Calculated properties

Within DFT-r2SCAN, the V-Fe-Ga compound V3FeGa2 (Cmmm) is found to have a resistivity times mean free path along worst axis of 36.4 ×10⁻¹⁶ Ω m².

Within DFT-r2SCAN, the Mo-Cr-Ni compound MoCrNi6 (Fmmm) is found to have a resistivity times mean free path along worst axis of 16.1 ×10⁻¹⁶ Ω m².

the Ca-Cu-Al compound Ca2CuAl7 (P-4m2) was studied in DFT-r2SCAN, where its resistivity times mean free path along worst axis equals 110 ×10⁻¹⁶ Ω m².

the platinum copper germanide Pt4Cu5Ge (P-1) was studied in DFT-r2SCAN, where its resistivity times mean free path along worst axis equals 17.4 ×10⁻¹⁶ Ω m².

ZrRh5As (P4/mmm) was studied in DFT-r2SCAN, where its resistivity times mean free path along worst axis equals 12.7 ×10⁻¹⁶ Ω m².

Within DFT-r2SCAN, La6AgIn5 (Cmmm) is found to have a resistivity times mean free path along worst axis of 38.6 ×10⁻¹⁶ Ω m².

Within DFT-r2SCAN, Ca2Pt4Ge3 (Cmce) is found to have a resistivity times mean free path along worst axis of 16.9 ×10⁻¹⁶ Ω m².

Within r2SCAN+rVV10, Sc3SbTe2 (C2/c) is found to have a resistivity times mean free path along worst axis of 23.4 ×10⁻¹⁶ Ω m².

Within DFT-r2SCAN, Sc2MnFeGe2C (Cm) is found to have a resistivity times mean free path along worst axis of 48.0 ×10⁻¹⁶ Ω m².

Within r2SCAN+U, CuRhTeO6 (C2/c) is found to have a resistivity times mean free path along worst axis of 78.4 ×10⁻¹⁶ Ω m² and a spin polarisation of current of -100 %.

the Ni-Pd-Pt compound NiPd2Pt (C2/m) was studied in DFT-r2SCAN, where its resistivity times mean free path along worst axis equals 12.3 ×10⁻¹⁶ Ω m² and its spin polarisation of current equals 16 %.

the Hf-Au-Sn compound Hf10AuSn7 (P-31m) was studied in DFT-r2SCAN, where its resistivity times mean free path along worst axis equals 40.5 ×10⁻¹⁶ Ω m².

Within DFT-r2SCAN, V4Cr2Mn3 (P-3m1) is found to have a resistivity times mean free path along worst axis of 82.2 ×10⁻¹⁶ Ω m².

Ti4AsPN2 (P-6m2) was studied in DFT-r2SCAN, where its resistivity times mean free path along worst axis equals 28.7 ×10⁻¹⁶ Ω m².

Ni2SiAs (Pbca) was studied in DFT-r2SCAN, where its resistivity times mean free path along worst axis equals 29.7 ×10⁻¹⁶ Ω m².

the cobalt chromium telluride Co2CrTe6 (R3) was studied in DFT-r2SCAN, where its resistivity times mean free path along worst axis equals 55.9 ×10⁻¹⁶ Ω m².

Within DFT-r2SCAN, the platinum aluminum silicide Pt4AlSi (P4/mmm) is found to have a resistivity times mean free path along worst axis of 16.8 ×10⁻¹⁶ Ω m².

Within DFT-r2SCAN, the Eu-Rh-Al compound Eu3Rh4Al12 (P63/mmc) is found to have a resistivity times mean free path along worst axis of 78.6 ×10⁻¹⁶ Ω m² and a spin polarisation of current of -29 %.

the Sc-Ti-Sn compound Sc5Ti5Sn6 (Amm2) was studied in DFT-r2SCAN, where its resistivity times mean free path along worst axis equals 52.8 ×10⁻¹⁶ Ω m² and its spin polarisation of current equals -7 %.

the La-Pd-Zn compound LaPd3Zn2 (P6/mmm) was studied in DFT-r2SCAN, where its resistivity times mean free path along worst axis equals 20.8 ×10⁻¹⁶ Ω m².

Within DFT-r2SCAN, the Au-Al-Sn compound Au6Al2Sn (C2/m) is found to have a resistivity times mean free path along worst axis of 18.6 ×10⁻¹⁶ Ω m².

Rb3CaAs2O6 (P-3m1) was studied in DFT-r2SCAN, where its resistivity times mean free path along worst axis equals 90.4 ×10⁻¹⁶ Ω m² and its spin polarisation of current equals -100 %.

Within DFT-r2SCAN, the strontium copper arsenide SrCu4As2 (R-3m) is found to have a resistivity times mean free path along worst axis of 38.6 ×10⁻¹⁶ Ω m².

W5Ir6Pt (Immm) was studied in DFT-r2SCAN, where its resistivity times mean free path along worst axis equals 21.6 ×10⁻¹⁶ Ω m².

Within DFT-r2SCAN, Sc5TiAl4 (P4/mmm) is found to have a resistivity times mean free path along worst axis of 87.4 ×10⁻¹⁶ Ω m².

Within r2SCAN+rVV10, the barium ruthenium copper nitride Ba2RuCuN (P4/mmm) is found to have a resistivity times mean free path along worst axis of 42.0 ×10⁻¹⁶ Ω m².

Within r2SCAN+rVV10, the yttrium iron boride Y2FeB (R3m) is found to have a resistivity times mean free path along worst axis of 42.8 ×10⁻¹⁶ Ω m² and a spin polarisation of current of 73 %.

Within DFT-r2SCAN, the Sc-Ti-Ni compound ScTi2Ni9 (P4/mmm) is found to have a resistivity times mean free path along worst axis of 22.7 ×10⁻¹⁶ Ω m².

the calcium titanium iridium germanide CaTiIr2Ge (I-4m2) was studied in DFT-r2SCAN, where its resistivity times mean free path along worst axis equals 15.6 ×10⁻¹⁶ Ω m².

MnRhSn (P63/mmc) was studied in DFT-r2SCAN, where its resistivity times mean free path along worst axis equals 12.2 ×10⁻¹⁶ Ω m² and its spin polarisation of current equals 24 %.

Within DFT-r2SCAN, CaPd3Au (Imma) is found to have a resistivity times mean free path along worst axis of 27.8 ×10⁻¹⁶ Ω m².

Within DFT-r2SCAN, the Ca-Ti-Pt compound CaTiPt (P4/nmm) is found to have a resistivity times mean free path along worst axis of 52.0 ×10⁻¹⁶ Ω m².